At the rev-vdW-DF2 level, PdGaGeIrTe2 in Pca21 shows a net moment of 0.00 μB/atom. According to r²SCAN, O13 P3 Sr5 in P6_3/m, no. 176 has a net moment of 0.00 μB/atom. At the r2SCANh level, Ca1 La1 O2 in R-3m, no. 166 shows a net moment of 0.00 μB/atom. At the r2SCAN+rVV10 level, Ge1 Li2 Se4 Zn1 in I-4, no. 82 shows a net moment of 0.00 μB/atom. According to r2SCAN+rVV10, Hf1 Ra1 Te3 in Cmcm, no. 63 has a net moment of 0.00 μB/atom. According to r²SCAN, Ba1 Ce4 O6 in Cmcm, no. 63 has a net moment of 0.00 μB/atom. At the r2SCAN+rVV10 level, Cu1 Ge6 Te7 in R-3, no. 148 shows a net moment of 0.00 μB/atom. According to r²SCAN, Zr2TiGeO8 in I-4 has a net moment of 0.00 μB/atom. At the r2SCAN+rVV10 level, TlSrCl3 in Pnma shows a net moment of 0.00 μB/atom. At the r²SCAN level, Ga2 In1 N4 Tl1 in I-42m, no. 121 shows a net moment of 0.00 μB/atom. According to r2SCAN+D4, Hf1 Te6 in Cmcm, no. 63 has a net moment of 0.00 μB/atom. According to r²SCAN, Ga1 Sb1 Se2 Zr2 in P-4m2, no. 115 has a net moment of 0.00 μB/atom. According to r2SCAN+rVV10, Li2 Mg1 Se4 Sn1 in I-42m, no. 121 has a net moment of 0.00 μB/atom. According to r²SCAN, Ag1 C1 Ti2 in P2_1/m, no. 11 has a net moment of 0.00 μB/atom. At the r²SCAN level, LiCa3ErO5 in Cc (remark: 4f moments left out) shows a net moment of 0.00 μB/atom. At the r²SCAN level, Mo8 Pd1 Re4 Sb2 in I4/mmm, no. 139 shows a net moment of 0.00 μB/atom. According to r²SCAN, Cu3 H1 Pt6 in Pmmn, no. 59 has a net moment of 0.00 μB/atom. At the r²SCAN level, Lu2VSi3 in P63/mmc shows a net moment of 0.32 μB/atom. At the r²SCAN level, Cd1 F23 Y7 in Pm, no. 6 shows a net moment of 0.00 μB/atom. According to r²SCAN, Zn7Ge(SH)8Cl8 in P1 has a net moment of 0.00 μB/atom. At the r2SCAN+U level, nickel(II) nitrate in Pa-3, no. 205 (remark: the magnetic order is undecided) shows a net moment of 0.22 μB/atom. According to GGA-PBEsol, Cu1 Li1 Zn4 in Amm2, no. 38 has a net moment of 0.00 μB/atom. According to r2SCAN+rVV10, Al2 Ga1 Ge1 Ir4 Rb1 in P4/nmm, no. 129 has a net moment of 0.00 μB/atom. At the r²SCAN level, Al1 Ge1 O4 Rb1 in P31c, no. 159 shows a net moment of 0.00 μB/atom.